First-principles data

At the WC level, zinc-blende ZnS in F-43m (+1.5% shear strain between [110] and [001]) shows an E_strained − E_unstrained of 0.524 meV per atom and a shearing stress (τ) of 0.595 GPa.
At the r2SCAN+D3(BJ)-ATM level, ordered Ba0.5Ca0.5TiO3 in P4/mmm (+5.4% shear strain between [110] and [001]) shows an E_strained − E_unstrained of 11.10 meV per atom and a shearing stress (τ) of 5.629 GPa.
At the PET-OMat-S (machine-learned potential) level, Ag2HgI4 in I-4 (-1.2% biaxial strain in the (001) plane) shows an E_strained − E_unstrained of 0.513 meV per atom and a mean in-plane stress (negative in compression) of -0.178 GPa.
According to BKS (force field), high tridymite (SiO2) (+3% shear strain between [1-100] and [11-20]) has an E_strained − E_unstrained of 2.429 meV per atom and a shearing stress (τ) of 1.536 GPa.
According to PET-MAD-S 1.6 (machine-learned potential), TiGe2O6 in C2 (+3% uniaxial strain along [001]) has an E_strained − E_unstrained of 2.374 meV per atom and a uniaxial stress (+ tensile, − compressive) of 1.641 GPa.
According to PET-MAD-S 1.6+D3(BJ) (machine-learned potential), Bi2Sb4Te9 in P-3m1 (-1.5% biaxial strain in the (0001) plane) has an E_strained − E_unstrained of 2.856 meV per atom and a mean in-plane stress (negative in compression) of -0.938 GPa.
At the DFT-LDA level, wurtzite MgO in P63mc (+0.8% uniaxial strain along [11-20]) shows an E_strained − E_unstrained of 0.287 meV per atom and a uniaxial stress (+ tensile, − compressive) of 0.959 GPa.
According to r2SCAN meta-GGA, ordered Ta0.5Nb0.5As0.25P0.75 in C2 (+2% uniaxial strain along [100], other dimensions held) has an E_strained − E_unstrained of 8.239 meV per atom and a uniaxial stress (+ tensile, − compressive) of 8.093 GPa.